Simulation summary

When NbP₂Ta (Imm2) is calculated with PET-OMat-S (machine-learned potential), the average volume per atom is 16 Å³/atom.

We ran DFT-LDA on AlGaLa₂O₆ (R3̄) and found that its effective mass of electrons is 1.95 m_e.

We ran PET-MAD-S 1.6 (machine-learned potential) on silicon and found that its maximum zone-centre vibrational frequency of the computational cell is 510.1 cm-1.

When the (11-20) surface of ZnSiN2 (P3m1) (10.7 Å film) is calculated with GGA-PBEsol, the computed direct band gap is 0.991 eV.

We ran r2SCAN meta-GGA on Cl₃RbSr (P4/mbm) and found that its unit-cell parameter a is 7.714 Å, its c-axis length is 5.714 Å, its mass density is 2.730 g/cm³, its mean nearest-neighbour distance is 2.969 Å and its mean nearest-neighbour (NN) distance of rubidium for a coordination number of 8 is 3.635 Å.

We ran r2SCAN meta-GGA on a thin (110)-oriented layer of Au₂La (t ≈ 8 Å, outermost Au atoms replaced with Zn) and found that its electron work function is 3.2 eV.

We ran GGA-PBEsol on ScSiGeNbTe8 (Cm) and found that its E_f is -0.4 eV atom⁻¹.

When an AlSi₂Y₂(100) slab (Immm) (6.1 Å thick) is calculated with GGA-PBE, the surface energy γ is 1.4 J m-2.

When a thin (100)-oriented layer of GeNi₂Si (t ≈ 9 Å, outermost Ge atoms replaced with V) is calculated with r2SCAN meta-GGA, the electron work function is 4.1 eV.

When the neutral fluorine vacancy (site 3 of 4) in F₉LuSc₂ (Cmmm) (24-atom supercell, referenced to the pure elements) is calculated with GGA-PBE (remark: doubtful: it includes the strain energy of another functional's geometry), the E_f is 6.4 eV.

When the (010) surface of AgCuS (Cmcm) (6.8 Å film) is calculated with LAK (remark: doubtful: it includes the strain energy of another functional's geometry), the surface energy γ is 0.4 J m-2.

When a germanium-for-antimony substitution (6-fold site) in a sheet of antimony triselenide (doped with 12.5% germanium) is calculated with GGA-PBE, the computed largest gap near E_F is 0.612 eV and the computed energy gap between occupied and unoccupied states is 0.000 eV.

We ran GGA-PBE on a CIn₂O(112̄0) slab (P3m1) (7.4 Å thick) and found that its surface energy γ is 0.9 J m-2.

When a Si₂Sn(100) slab (I4̄m2) (hydrogen-terminated film, 4.1 Å thick) is calculated with PBE0@PBE, the computed direct band gap is 2.780 eV.

When an iodine-for-sulfur substitution in aluminum thiophosphate (I222) (doped with 6.25% iodine) is calculated with r2SCAN+D3(BJ) (remark: doubtful), the total spin magnetic moment of the cell is 0.333 μ_B and the highest spin moment of any atom is 0.085 μ_B.

When an AuIn₄Pt(112̄0) slab (R3̄m) (7.0 Å thick) is calculated with r2SCAN meta-GGA (remark: doubtful), the average DOS within approximately ±0.2 eV of the Fermi level is 0.439 states/eV per atom.

We ran GGA-PBEsol on a Be₂Cd₃S₄Te(100) slab (I4̄m2) (3.9 Å thick) and found that its mean nearest-neighbour distance is 2.221 Å, its distance between the top and bottom atomic planes of the slab is 6.237 Å and its shortest nearest-neighbor distance is 1.985 Å.

When a BrKO₃(112̄0) slab (R3m) (12.1 Å thick) is calculated with GGA-PBE, the mean nearest-neighbour distance is 1.906 Å, the distance between the top and bottom atomic planes of the slab is 11.14 Å and the shortest nearest-neighbor distance is 1.675 Å.

We ran MACE-MPA-0 (machine-learned potential) on Cu (Fm-3m) and found that its G_Hill is 45.75 GPa, its VRH Young's modulus is 122.9 GPa, its elastic stiffness coefficient c11 is 157.6 GPa, its elastic stiffness coefficient c12 is 117.4 GPa, its elastic stiffness coefficient c44 is 78.57 GPa and its Poisson's ratio (Voigt–Reuss–Hill average) is 0.343. Experimentally, Cu (Fm-3m) has a shear modulus of 47 GPa (298 K), a Young's modulus of 130 GPa (soft), a C11 of 169 GPa (fcc), a C12 of 122.1 GPa (single crystal, 298 K), a C44 of 75 GPa (from elastic measurements) and a Poisson's ratio of 0.34 (fcc, 298 K).

We ran r2SCAN meta-GGA on a MoN₂W(100) slab (Imm2) (7.2 Å thick) and found that its electron work function is 4.5 eV.

When a 2D sheet of CrMoO₅S (Pm) (1L) is calculated with r2SCAN+rVV10 (remark: doubtful), the ionization potential (IP) is 8.0 eV.

When Ga8Se5S3 (Cm) is calculated with PBE+D3(BJ), the unit-cell parameter a is 32.04 Å, the unit cell dimension b is 3.717 Å and the c-axis length is 6.429 Å.

We ran PBE+D3 on a neutral Al vacancy in zinc-blende AlP (F-43m) (54-atom cell) (remark: doubtful: the moment doesn't fit the electron count, so bands are partly filled on this k-mesh) and found that its total spin magnetic moment of the cell is 1.25 μ_B and its highest spin moment of any atom is 0.099 μ_B.

When Ga₂InP₃ (Cmc2₁) is calculated with PBE+D3 (remark: doubtful: it includes the strain energy of another functional's geometry), the energy relative to the composition-weighted average of GaP and InP in their P63mc forms is 6.327 meV/atom.